Computed values

Compound & Space group & Case & Method & Remark & Result \\
\hline
gas-phase reaction Mg(NEtMe)2 + NH3 → Mg(NH2)(NEtMe) + HNEtMe & - & - & CCSD(T)//PBE0-D3(BJ) & not checked against measurements; the saddle lies below the separated products; the reactants first form a complex; the barrier from the reactants' complex may be much higher & Δ‡H (one step, 298 K, from separated reactants) -53.2 kJ mol⁻¹ \\
loss of one O atom from adsorbed MoO2 to the Mo(110) surface, leaving MoO* and O*, at an oxygen precoverage of 10.7 atoms per nm² & - & 1.12 nm² cell & r²SCAN+rVV10//rev-vdW-DF2 & the same calculation in rev-vdW-DF2 missed its lab check on clean surfaces' barriers; the layer rearranges into a higher form than its reference, and a lower one may exist; the layer has a lower arrangement that the search missed; the barrier may be too high, as the path starts above the reactants' lowest state; the saddle has no imaginary mode on a rigid slab; the barrier may be too low, as DFT didn't follow the whole path & activation energy from the adsorbed reactant 0.81 eV \\
titanium & No. 194 & Mn hopping between interstitial positions & PBEsol on r²SCAN geometries & not checked against measurements & transition-state solution energy of Mn, highest saddle, vs. elemental bulk Mn 1.35 eV \\
Y_Zr–V_O pair at the 180° domain wall lying in the (010) plane of the polar o-phase (Pca2₁) of ZrO2 & - & with the tetragonal pattern kept and the polar layers in register, charge +1, defect at (0, 0, 0) and (-0.25, -0.25, -0.25) of the non-polar parent's cell, 3-fold O site, one defect per 54 Å² of wall, wall moving with oxygen staying in its cation tetrahedron & PBEsol on r²SCAN+rVV10 geometries & not checked against measurements & intrinsic domain-wall motion barrier (no defect) for the same wall area 0.098 eV \\
gas-phase reaction W(OEt)5 → W(OH)(OEt)4 + C2H4 & - & - & PBE0-D3(BJ) & not checked against measurements & ΔrH(298 K) 72.9 kJ mol⁻¹; entropy of reaction, ΔS_rxn (T = 298 K, P = 1 bar) 158 J/(mol K) \\
Si in place of one W atom 1.2 Å below the Si-terminated tetragonal WSi2(112) surface & - & Si relaxes off the site & r²SCAN+rVV10 on rescaled rev-vdW-DF2 geometries & the same calculation in rev-vdW-DF2 missed its lab check on pure metals & Si-for-W substitution energy vs. solid silicon and tungsten 3.09 eV; segregation energy ΔE_seg referenced to a like site 5.1 Å beneath the surface (negative values favour this site) -0.93 eV \\
anatase titanium dioxide & No. 141 & Cr dopant on a Ti site & r²SCAN with HSE06 band edges & less sure for a partly filled d or f shell; the host's gap is unsure; this method missed its lab check & (+2/+1) CTL above the VBM 1.15 eV; (+2/+1) CTL below the CBM 2.48 eV; (+1/0) CTL above the VBM 1.57 eV; (+1/0) CTL below the CBM 2.06 eV; (0/-1) CTL above the VBM 2.10 eV; (0/-1) CTL below the CBM 1.53 eV \\
gaseous SiOCl⁻ & - & singlet, anion of: chlorooxosilicon & ωB97X-D3(BJ) & - & silicon–oxygen distance 1.541 angstrom; silicon–chlorine distance 2.306 angstrom; Cl-Si-O bond angle 108 ° \\
HCl-treated bixbyite In2O3(111) (bare before treatment, 3.4 HCl/nm² adsorbed) & - & 1.78 nm² cell & r²SCAN+rVV10 & - & Q_Bader (mean) of added H bound to 1 O 0.60 e; mean H-O bond distance for added H coordinated to 1 O 0.974 angstrom \\
amorphous InGaZnO4 & - & O atom (bonded to 2 In, 1 Ga and 1 Zn; 3.81 Å from the defect) at interstitial H (charge -1; as a hydroxyl; nearest metals Ga at 2.3 Å, Ga at 2.4 Å, Ga at 2.7 Å, Zn at 2.7 Å and Zn at 2.7 Å) & r²SCAN & not checked against measurements; a learned potential made the glass; the structure isn't a minimum in HSE06; it may ionize in a larger cell; metals trap two of the electrons, and in HSE06 such forms are almost never as stable as charge +1; includes a lasting rearrangement of the glass; without the cell's charged background, about 0.2 eV higher per unit of positive charge; with the core hole its sign may differ & O 1s binding energy shift in the initial-state approximation, relative to the O mean in the pristine film 0.81 eV; defect-induced initial-state shift in the O 1s binding energy of the same atom 0.04 eV \\
hydroxylated monoclinic HfO2(-111), with 2.3 terminal OH and 2.3 bridging OH per nm² & - & C atom (in C2H5Zn; bonded to 3 H and C) of the adsorbed product of the step O-H* + ZnEt2 → O-ZnEt* + C2H6, coverage 0.76 per nm² & r²SCAN ΔSCF on r²SCAN+rVV10 geometries & not checked against measurements; the product may have lower forms & core-level C 1s binding-energy shift (relative to C bonded to 3 H and C in gaseous ZnEt2) -0.92 eV; initial-state part of the C 1s shift (relative to C bonded to 3 H and C in gaseous ZnEt2) 0.30 eV; final-state (screening) part of the C 1s shift (relative to C bonded to 3 H and C in gaseous ZnEt2) -1.22 eV \\
the reaction Al(CH3CH(CH2)CH3)2(CH3O)* → Al(CH3CH(CH2)CH3)(CH3O)* + CH3CH(CH2)CH3* on Al-terminated Al3Ta(110) & - & - & RPBE//rev-vdW-DF2 & a bond is so stretched that an adsorbate may be little more than its pieces; the path may not begin at the reactant's pose & activation energy from the adsorbed reactant 0.16 eV \\
CH2C(CH2)CH2O* → TMM* + O* on the Ru(10-11) surface & - & tmm: trimethylenemethane & r²SCAN+rVV10//rev-vdW-DF2 & not checked against measurements & reaction energy with each species adsorbed separately -1.10 eV \\
H interstitial close to the Si(110)/SiO2 interface & - & 2.2 Å into the Si from interface 1, bonded to 2 Si at charge +1, bonded to 1 Si at charge -1 & TASK & one site in one model; the same calculation in HSE06 missed its lab check & effective correlation energy U for defect charge q = 0 -0.56 eV \\
OH-terminated amorphous Al2O3 (7.2 OH nm⁻²) & - & reaction O-[C3H9Si]* + Mo(MeCp)(CO)2(NO) → O-Mo(CO)2(NO)* + [C3H9Si]MeCp (Mo(MeCp)(CO)2(NO) = dicarbonyl(methylcyclopentadienyl)(nitrosyl)molybdenum) at a full inhibitor layer of (dimethylamino)trimethylsilane (bound by SiMe3(NMe2) + H* → SiC3H9* + C2H7N; 2.7 per nm²), 1.11 nm² cell, gas at 10 Pa & transition-state theory on r²SCAN+rVV10 & not checked against measurements; one patch of a glass that a learned potential made; the slab has a lower form; with estimated vibrations & log10(A / s⁻¹) for the reaction from the adsorbed state at 250 °C 11.3; log10 k_fwd (k_fwd in s⁻¹, adsorbed reactant) at 250 °C -19.7 \\
S on W's site in free-standing monolayer 2H-WS2 & - & - & HSE06 & an unsure charge correction; such values missed their lab check & (-1/-2) CTL above the VBM 2.81 eV; (-1/-2) CTL below the CBM -0.45 eV; ε(-1/-2) − E_vac -3.30 eV \\
O vacancy near an interface of the HfO2/SiO2/Si(110) stack & - & 2.5 Å into the amorphous SiO2 from interface 1, the upper (110) face of Si against SiO2, at a site bonded to 2 Si & HSE06 & one site in one model; one charge is only metastable; not converged with the cell's size; this method missed its lab check; includes rebonding & configuration-coordinate difference ΔQ between the +2 and 0 charge states 28.6 amu^½ Å \\
bare W(110) slab & - & reaction Hf(NMe2)4 → C8H23HfN4* + H* (by C-H scission; Hf(NMe2)4 = tetrakis(dimethylamido)hafnium) at a full inhibitor layer of thiophene (bound by thiophene → C4H4S*; 2.7 per nm²), 1.48 nm² cell, gas at 10 Pa & transition-state theory on rev-vdW-DF2//r²SCAN+rVV10 & not checked against measurements; with estimated vibrations & Arrhenius activation energy of the reaction from the adsorbed state at 250 °C 0.85 eV; log10 k_fwd (k_fwd in s⁻¹, adsorbed reactant) at 250 °C 0.3; log10(k_rev/s⁻¹) at 250 °C 9.1; log10 of the reactive sticking coefficient at 250 °C -11.7 \\
aluminum & No. 225 & free-standing (100) nanofilm (thickness 2.99 nm), 15 atomic layers, 300 K, current along [011] & RPBE on rescaled r²SCAN geometries & not checked against measurements & conductance per unit width in the ballistic limit (Fermi energy shifted by -0.2 eV) 50.8 G₀/nm; conductance per unit width in the ballistic limit (Fermi energy shifted by -0.1 eV) 51.4 G₀/nm; conductance per unit width in the ballistic limit (Fermi energy shifted by +0.1 eV) 53.1 G₀/nm; conductance per unit width in the ballistic limit (Fermi energy shifted by +0.2 eV) 54.1 G₀/nm \\
Te-doped 3C-SiC (F-43m) with 3.12% of the Si sites substituted (1.5×10²¹ cm⁻³) & - & periodic array of neutral dopants, at the undoped r2SCAN lattice, site symmetry -43m, no spin-orbit coupling & r²SCAN & the same calculation in HSE06 missed its lab check; another form is close in energy, and other methods may prefer it & calculated bandgap shift of the undoped host with the same number of added electrons and a uniform compensating background -0.027 eV; m*_opt (undoped host + jellium, same electron concentration) 0.411 m₀; intraband plasma frequency of the pure host at equal electron doping with a homogeneous neutralizing background 3.18 eV \\
gas-phase oxidative addition Pt(CH3)2(cod) + H2 → PtH2(CH3)2(cod) & - & cod: 1,5-cyclooctadiene & transition-state theory with Eckart tunneling on PW6B95-D3(BJ)//ωB97X-D3(BJ) & the same calculation in ωB97M-V missed its lab check on rates; may be far slower at low pressure & log10(k_∞/cm³ molecule⁻¹ s⁻¹) at 100 °C -28.9; log10(k_∞/cm³ molecule⁻¹ s⁻¹) at 200 °C -25.4; log10(k_∞/cm³ molecule⁻¹ s⁻¹) at 300 °C -23.2; log10(k_∞/cm³ molecule⁻¹ s⁻¹) at 400 °C -21.5 \\
Si(111), with one H on each top Si atom & - & etch step (*Si)GeH3 + H2O(g) → *SiH + GeH3(OH)(g) (H2O breaking the last Ge-Si back bond), 1.15 nm² cell & r²SCAN+rVV10 & - & ΔZPE‡ (relative to the adsorbed state) 0.03 eV; ΔE_ZPE of the transition state vs. separated reactants 0.04 eV; ZPE(adsorbed reactant state) − ZPE(separated reactants) 0.01 eV; ZPE(separated products) − ZPE(separated reactants) -0.01 eV \\
polar orthorhombic (Pca21) Hf0.5Zr0.5O2 with Al on 6.25% of the cation sites, Ce on 3.12% of the cation sites and compensating vacancies on 1.56% of the O sites & - & stress-free, one quasi-random Zr15Hf14Al2CeO63 cell, lowest unconstrained path found for polarization reversal in 32 formula units & PBEsol & not checked against measurements & energy barrier for polarization reversal 24.3 meV per formula unit \\
Ge in place of one Si atom 5.1 Å below the Si-terminated PtSi(011) surface & - & axes b < a < c & rev-vdW-DF2 & this method missed its lab check on pure metals & Ge-for-Si substitution energy vs. solid germanium and silicon 0.47 eV \\